Simulation summary

At the r²SCAN on r²SCAN+rVV10 geometries level, a surface Ga atom (bonded to 3 O, and to N of the adsorbate; 0.2 Å below the adsorbate-free surface's top heavy atom; one of 3 alike) beside intact adsorbed Hf(NMe2)4 on clean β-Ga2O3(010) slab (adsorbate coverage of 0.73 per nm²) (remark: the surface is metastable, as it has a lower form; partly dissociated, with a bond stretched by over 18%; a bond of the surface opens) shows a Bader charge of Ga (ground state) of 1.82 e, a Bader charge of Ga (with the core hole, counting its charge) of 2.15 e and a range of the initial-state Ga 2p3/2 shifts over the like atoms (highest less lowest) of 0.40 eV.